Calculated properties

Calculations on the band of the C-H stretch of CH3 bonded to N (mixed with the antisymmetric C-H stretch of CH3 bonded to C; the higher in wavenumber of 2 such; 2 modes per cell) at the reacting site after the step N-H* + Hf(NEtMe)4 → N-Hf(NEtMe)3* + HNEtMe on NH<sub>2</sub>-terminated α-cristobalite SiO<sub>2</sub>(101) (4.9 NH<sub>2</sub>/nm²) (cell area 1.6 nm²) with rev-vdW-DF2 (remark: not checked against measurements; one of several forms of this termination; the product may have lower forms) yield an IR intensity per cell with the field normal to the surface of 2.3 km/mol.
With r2SCAN on r2SCAN+rVV10 geometries, we obtain for the reaction Mg-O + H2O → Mg-OH + H-O of one molecule with one Mg-O bond in MgSiO<sub>3</sub> with an amorphous structure (reaction at one typical 1.99 Å bond, where the attacked Mg has 5 O ligands and the departing O binds 1 Si and 2 Mg at 121° and 145° to that bond) (remark: barely checked against measurements; a learned potential made the glass; other bonds change too; probably about 0.2 eV too low, to judge by coupled cluster on molecules; the search is unsure in glasses with a metal; the attacked bond doesn't fully break; the product is barely a minimum) a barrier height ΔE‡ relative to the infinitely separated molecule and glass of 0.67 eV.
With DFT (r2SCAN), we obtain for Sn diffusing by the vacancy mechanism in Ta<sub>2</sub>N [P-31m, trigonal] (Ta-site substitutional–vacancy pair, vacancy also on the Ta site) (remark: this method missed its lab check) an activation energy of diffusion at a fixed vacancy concentration of 3.37 eV.
Calculations on the reaction Mo(PhEt)2 → C16H19Mo* + H* (by C-H scission; Mo(PhEt)2 = bis(ethylbenzene)molybdenum) at a full inhibitor layer of butanethiol (bound by BuSH → C4H9* + S* + ½ H2; 2.7 per nm²), less one molecule per cell, on bare W(110) (1.48 nm² cell, gas at 10 Pa) with transition-state theory on optB88-vdW//r2SCAN+rVV10 (remark: not checked against measurements; with estimated vibrations) yield an Arrhenius activation energy E<sub>a</sub> with the adsorbed state as initial state, T = 250 °C of 0.12 eV, a log10 of the first-order rate constant for reaction of the adsorbed species, in s⁻¹, at 250 °C of 10.5 and a log10 of the reverse rate constant in s⁻¹ at 250 °C of 4.7.
With LAK on r2SCAN geometries, we obtain for a Zn atom (neighbours O at 1.97, 1.99, 2.17 and 2.24 Å; H at 1.68 Å; nearest metal Zn at 2.83 Å; 1.68 Å from the defect) at interstitial H (charge -1; as H on metal; nearest metals Zn at 1.7 Å, In at 1.8 Å, Zn at 2.7 Å, Zn at 2.8 Å and Zn at 2.8 Å) in non-crystalline In-Zn oxide of metal composition In:Zn = 1:1 (remark: such values missed their lab check; a learned potential made the glass; usually not the lowest form at this charge) a C_Q (e²qQ/h) of ⁶⁷Zn of -21.2 MHz and a quadrupolar asymmetry parameter η<sub>Q</sub> of 0.77.
Calculations on the reaction CH3CH2CH2* → CH3CHCH2* + H* on Si-terminated hexagonal MoSi2(10-11) with optB88-vdW//rev-vdW-DF2 (remark: not checked against measurements) yield a reaction energy at infinite separation of the adsorbed species of -0.13 eV.
With HSE06 ΔSCF on r2SCAN+rVV10 geometries, we obtain for a Cl atom (bonded to Al; accepting 2 H bonds from N) of intact adsorbed AlMe2Cl on β-Si<sub>3</sub>N<sub>4</sub>(0001) surface with 6.0 NH<sub>2</sub> and 6.0 NH groups per nm² (0.67 nm⁻² coverage) (remark: not checked against measurements) a core-level Cl 2p3/2 binding-energy shift (relative to Cl bonded to Al in gaseous AlMe2Cl) of -2.77 eV.
With ωB97X-D3(BJ), we obtain for gaseous CHBr2 (name: dibromomethyl radical) a harmonic vibrational wavenumber (mode 1 of 6, in increasing order) of 188 1/cm, a harmonic vibrational wavenumber (mode 2 of 6, in increasing order) of 350 1/cm, a harmonic vibrational wavenumber (mode 3 of 6, in increasing order) of 642 1/cm, a harmonic vibrational wavenumber (mode 4 of 6, in increasing order) of 827 1/cm, a harmonic vibrational wavenumber (mode 5 of 6, in increasing order) of 1203 1/cm and a harmonic vibrational wavenumber (mode 6 of 6, in increasing order) of 3261 1/cm.
Calculations on the gas-phase reaction Mg(OiPr)2 + H2O → Mg(OH)(OiPr) + iPrOH with PBE0-D3(BJ) (remark: not checked against measurements; the saddle lies below the separated products; the reactants first form a complex; the barrier from the reactants' complex may be much higher) yield an enthalpy of activation at 298 K (one step, relative to separated reactants) of -88.9 kJ mol⁻¹ and an entropy of activation at 298 K and 1 bar (elementary step, from separated reactants) of -152 J/(mol K).
With RPBE, we obtain for C_i at an asymmetric Σ27 GB in bcc Mo ((1 -4 1)/(-11 -4 5), 35.4°) (stability rank 36 (of 67 sites, from the most stable down) by ML interatomic potential, 0.79 solute atoms per nm² of area) (remark: not checked against measurements) an energy of segregation from the most favorable bulk Mo site (negative for exothermic segregation) of -0.93 eV.
Calculations on a Zn atom (neighbours O at 1.89, 1.94, 2.03 and 2.12 Å; nearest metal Zn at 2.99 Å) in amorphous In-Ga-Zn oxide (In:Ga:Zn = 4:2:3) (defect-free, quenched sample 3) with r2SCAN ΔSCF (remark: not checked against measurements; a learned potential made the glass) yield a Zn 2p core-level shift (CLS) from the mean Zn binding energy in the pristine film of -0.09 eV.
Calculations on electron-impact ion-pair formation from gas-phase MnCl(CO)<sub>4</sub> producing MnCl(CO)<sub>3</sub>⁻ and CO⁺ with PBE0-D3(BJ)//ωB97X-D3(BJ) (remark: not checked against measurements; the double hybrid and the other functionals disagree) yield a thermodynamic energy threshold E<sub>thr</sub> at 0 K of 12.87 eV.